Q: What does GGA-PBEsol give for the neutral Si vacancy (site 2 of 3) in Fe4AlSi3 in P4/mmm (cell size N_atoms = 32)?
A: The electronic density of states near the Fermi level (within about 0.4 eV) is 0.813 states/eV per atom.

Task: estimate the r²SCAN result for copper molybdate (CuMoO4) in Cmcm.
Answer: total magnetic moment per atom 0.17 μ_B/atom

Q: What does HISS give for the neutral Pt vacancy (site 2 of 5) in Y2Pt8P in Cm (cell size N_atoms = 33)?
A: The electronic density of states near the Fermi level (within about 0.4 eV) is 0.346 states/eV per atom.

Task: estimate the GGA-PBEsol result for a thin (100)-oriented layer of BaAgSb (film thickness ~7 Å, plane indexed on the ordered lattice, Cu replacing the outermost Ag atoms).
Answer: avg. NN distance rNN 2.896 Å, thickness between the outermost atoms 5.086 Å and shortest interatomic distance between a substituted site and the remainder of the film 2.567 Å

Q: What does DFT-LDA give for the (001) surface of rock-salt ScAs in Fm-3m (10.8 Å film) (remark: doubtful: it includes the strain energy of another functional's geometry)?
A: The surface formation energy is 0.91 J m-2.

Q: What does vdW-DF3-opt2 give for the neutral Se vacancy (site 3 of 4) in InBi4Se7 in P-3m1 (36-atom simulation cell, with respect to the elemental phases) (remark: doubtful: it includes the strain energy of another functional's geometry)?
A: The defect formation energy is 1.64 eV.

Task: estimate the RS-DDH result for Ga-site Cr in beta-gallium(II) sulfide (1/16 substitution).
Answer: theoretical largest eigenvalue gap in the neighborhood of the Fermi level 0.579 eV, theoretical HOMO-LUMO gap 0.000 eV, net μ_spin per cell 3 μ_B and largest on-site spin moment 3.245 μ_B
When undoped GaS (P63/mmc) is measured, the band gap is 2.5 eV.

Task: estimate the GGA-PBEsol result for Ir-site Os in iridium triarsenide (IrAs3) in Im-3 (1/8 substitution).
Answer: substitutional energy 1.29 eV

Task: estimate the HSE result for ZrNi5B2 in Immm (remark: doubtful: it includes the strain energy of another functional's geometry).
Answer: enthalpy of formation -0.39 eV/atom

Task: estimate the DFT-LDA result for neutral interstitial Cu in Ca2CuZn4Ge3 in P-4m2 (30-atom simulation cell, with respect to the elemental phases) (remark: doubtful: it includes the strain energy of another functional's geometry).
Answer: defect formation energy 0.70 eV

Q: What does GGA-PBEsol give for the neutral Co vacancy (next to 8 Co and 4 Nb) in TaNbCo5Ni in P4/mmm (cell size N_atoms = 32)?
A: The electronic density of states near the Fermi level (within about 0.4 eV) is 0.962 states/eV per atom, the spin polarization near the Fermi level is -21.09 %, the net μ_spin per cell is 5.678 μ_B and the largest on-site spin moment is 0.444 μ_B.

Task: estimate the r2SCAN+D3(BJ) result for the neutral Se vacancy (site 5 of 5) in Nb2Se9 in C2/c (cell size N_atoms = 44).
Answer: mean radial shift ⟨Δr⟩ of the defect's first neighbours (negative if inward) -0.480 Å and maximum displacement of a host atom from its unrelaxed position 1.571 Å

Q: What does PET-OMat-S (machine-learned potential) give for La5PtZn4 in P4/mmm?
A: The minimum optical phonon frequency ω_min at the Γ point (imaginary modes negative) is 25.20 cm⁻¹.

Q: What does MGGAC give for the (0001) surface of CaY3 in P6_3/mmc (film thickness 11.4 Å)?
A: The electronic density of states near the Fermi level (within about 0.2 eV) is 2.446 states/eV per atom.

Task: estimate the r²SCAN result for Ga-site Sn (site 1 of 2) in SrGa4O7 in C2/c (1/8 substitution).
Answer: theoretical largest eigenvalue gap in the neighborhood of the Fermi level 2.856 eV and theoretical HOMO-LUMO gap 0.000 eV

Task: estimate the GGA-PBEsol result for the (10-11) surface of MnFe6Ge6 in P6/mmm (film thickness 3.8 Å).
Answer: total magnetic moment per atom 1.02 μ_B/atom

Q: What does HSE give for Cs3Bi3S3TeSe2 in Cm?
A: The enthalpy of formation is -0.77 eV/atom.

Task: estimate the optB88-vdW result for a thin (001)-oriented layer of Rh2B (thickness ~8 Å, Pd replacing the outermost Rh atoms).
Answer: E_vac − EF 5.14 eV

Q: What does HISS give for a sheet of Mn3PtS8 in R-3m (2 layers)?
A: The me* is 0.45 mₑ.

Task: estimate the GGA-PBEsol result for V5CoPt4 in P4/mmm.
Answer: minimum optical phonon frequency ω_min at the Γ point (imaginary modes negative) 52.26 cm⁻¹

Q: What does GGA-PBEsol give for a neutral Y vacancy (site 1 of 3) in MgY3Ag4 in P4/mmm (32-atom cell)?
A: The electronic density of states near the Fermi level (within about 0.4 eV) is 0.725 states/eV per atom.

Task: estimate the optB88-vdW result for Al-site Te in alumina (Al2O3) in Pbcn (dopant: Te, 6.25%).
Answer: net μ_spin per cell 0.999 μ_B and largest on-site spin moment 0.408 μ_B

Q: What does LAK give for neutral interstitial Cd in Cd5ZnS6 in Pm (cell size N_atoms = 24)?
A: The theoretical largest eigenvalue gap in the neighborhood of the Fermi level is 1.029 eV and the theoretical HOMO-LUMO gap is 0.302 eV.

Task: estimate the PET-OMat-S (machine-learned potential) result for neutral Ta on the Co site (site 1 of 2) in TaCo6Al in P-6m2 (24-atom simulation cell, with respect to the elemental phases).
Answer: defect formation energy 0.56 eV